H-elimination step cyclo[CH2CH2CHCHCH2CHCHCH]* → cyclo[CCH2CH2CHCHCH2CHCH]* + H* on an Rh(211) slab by harmonic transition-state theory on RPBE//rev-vdW-DF2 => log10 of the forward rate constant in s⁻¹ (200 °C) 9.3, log10 of the forward rate constant in s⁻¹ (300 °C) 9.9, log10 of the forward rate constant in s⁻¹ (400 °C) 10.3, log10 of the backward rate constant in s⁻¹ (300 °C, per site at unit coverages) 6.9
decomposition of adsorbed CH3NH to adsorbed CH3 and adsorbed NH on the Ni(111) surface by harmonic transition-state theory on r2SCAN+rVV10//rev-vdW-DF2 (remark: the same calculation in rev-vdW-DF2 missed its lab check on barriers) => log10 of the forward rate constant in s⁻¹ (200 °C) 0.4, log10 of the forward rate constant in s⁻¹ (300 °C) 2.6, log10 of the forward rate constant in s⁻¹ (400 °C) 4.2, log10 of the backward rate constant in s⁻¹ (300 °C, per site at unit coverages) -2.7
the reaction SiH3I* → SiH2I* + H* on Si/Ti-terminated Ti5Si3(0001) by harmonic transition-state theory on rev-vdW-DF2 (remark: this method missed its lab check on barriers; the program warned about an electronic state; an adsorbate has partly split; the barrier may be too low, as DFT didn't follow the whole path; it probably has a faster way to split) => log10 of the forward rate constant in s⁻¹ (200 °C) 9.9, log10 of the forward rate constant in s⁻¹ (300 °C) 10.5, log10 of the forward rate constant in s⁻¹ (400 °C) 11.0
splitting of an adsorbed N2 molecule into 2 N adatoms on F-precovered Ir(111), F coverage 13.6 nm⁻², simulation cell of 1.03 nm² in the surface plane by harmonic transition-state theory on r2SCAN+rVV10//rev-vdW-DF2 (remark: the same calculation in rev-vdW-DF2 missed its lab check on clean surfaces' barriers; the barrier may be too high, as the path starts above the reactants' lowest state) => log10 of the forward rate constant in s⁻¹ (200 °C) -30.1, log10 of the forward rate constant in s⁻¹ (300 °C) -22.7, log10 of the forward rate constant in s⁻¹ (400 °C) -17.5, log10 of the backward rate constant in s⁻¹ (300 °C, per site at unit coverages) 2.1, log10 of the reaction probability per collision from the gas (300 °C, if the layer doesn't block it) -27.9
elementary step W(CH3)Br* + * → W(CH3)* + Br* on W(110) by harmonic transition-state theory on optB88-vdW//rev-vdW-DF2 (remark: the same calculation in rev-vdW-DF2 missed its lab check on barriers) => log10 of the forward rate constant in s⁻¹ (200 °C) 7.3, log10 of the forward rate constant in s⁻¹ (300 °C) 8.2, log10 of the forward rate constant in s⁻¹ (400 °C) 8.9, log10 of the backward rate constant in s⁻¹ (300 °C, per site at unit coverages) 9.6
C2* decomposition to 2 C* over HfN(100) with mixed Hf–N termination by harmonic transition-state theory on optB88-vdW//rev-vdW-DF2 (remark: the same calculation in rev-vdW-DF2 missed its lab check on barriers; the program warned about an electronic state) => log10 of the forward rate constant in s⁻¹ (200 °C) -19.5, log10 of the forward rate constant in s⁻¹ (300 °C) -14.0, log10 of the forward rate constant in s⁻¹ (400 °C) -10.1, log10 of the backward rate constant in s⁻¹ (300 °C, per site at unit coverages) -0.5
AlH2(CH3)(a) → AlH2(a) + CH3(a) at the Al-terminated RuAl(100) surface by harmonic transition-state theory on RPBE//rev-vdW-DF2 => log10 of the forward rate constant in s⁻¹ (200 °C) -0.2, log10 of the forward rate constant in s⁻¹ (300 °C) 2.0, log10 of the forward rate constant in s⁻¹ (400 °C) 3.6, log10 of the backward rate constant in s⁻¹ (300 °C, per site at unit coverages) 5.0, log10 of the reaction probability per collision from the gas (300 °C) -0.2
reaction Al(CH3CH(CH2)CH3)3Cl* + TiCl3* → Al(CH3CH(CH2)CH3)2Cl* + Ti(CH3CH(CH2)CH3)Cl3* on Al-terminated γ-TiAl(110) by harmonic transition-state theory on optB88-vdW//rev-vdW-DF2 (remark: the same calculation in rev-vdW-DF2 missed its lab check on barriers) => log10 of the forward rate constant in s⁻¹ (200 °C, per site at unit coverages) 5.4, log10 of the forward rate constant in s⁻¹ (300 °C, per site at unit coverages) 6.6, log10 of the forward rate constant in s⁻¹ (400 °C, per site at unit coverages) 7.5, log10 of the backward rate constant in s⁻¹ (300 °C, per site at unit coverages) 3.6
AlHBr2* → AlBr2* + H* on Al/Sc-terminated Al3Sc(111) by harmonic transition-state theory on optB88-vdW//rev-vdW-DF2 (remark: the same calculation in rev-vdW-DF2 missed its lab check on barriers) => log10 of the forward rate constant in s⁻¹ (200 °C) 10.5, log10 of the forward rate constant in s⁻¹ (300 °C) 10.8, log10 of the forward rate constant in s⁻¹ (400 °C) 11.0, log10 of the backward rate constant in s⁻¹ (300 °C, per site at unit coverages) 9.1, log10 of the reaction probability per collision from the gas (300 °C) 0.0
the reaction PF3* → PF2* + F* on Ni/Si-terminated NiSi(111) by harmonic transition-state theory on optB88-vdW//rev-vdW-DF2 (remark: the same calculation in rev-vdW-DF2 missed its lab check on barriers) => log10 of the forward rate constant in s⁻¹ (200 °C) 5.5, log10 of the forward rate constant in s⁻¹ (300 °C) 6.8, log10 of the forward rate constant in s⁻¹ (400 °C) 7.7, log10 of the backward rate constant in s⁻¹ (300 °C, per site at unit coverages) -3.3, log10 of the reaction probability per collision from the gas (300 °C) -3.3
reaction Mo((CH3)3CN)2(N(CH3)2)2(NH2)* + H* → Mo((CH3)3CN)2(N(CH3)2)(NH2)* + HN(CH3)2* on Mo/N-terminated β-Mo2N(001) by harmonic transition-state theory on r2SCAN+rVV10//rev-vdW-DF2 (remark: the same calculation in rev-vdW-DF2 missed its lab check on barriers) => log10 of the forward rate constant in s⁻¹ (200 °C, per site at unit coverages) -1.2, log10 of the forward rate constant in s⁻¹ (300 °C, per site at unit coverages) 1.4, log10 of the forward rate constant in s⁻¹ (400 °C, per site at unit coverages) 3.2, log10 of the backward rate constant in s⁻¹ (300 °C, per site at unit coverages) -13.7
reaction between adsorbed H2O and one oxygen adatom forming 2 surface-bound OH species on the (321) face of molybdenum by harmonic transition-state theory on rev-vdW-DF2 (remark: this method missed its lab check on barriers; no saddle, as the path falls straight to the products) => log10 of the forward rate constant in s⁻¹ (200 °C, per site at unit coverages) 12.7, log10 of the forward rate constant in s⁻¹ (300 °C, per site at unit coverages) 12.5, log10 of the forward rate constant in s⁻¹ (400 °C, per site at unit coverages) 12.3, log10 of the backward rate constant in s⁻¹ (300 °C, per site at unit coverages) 4.7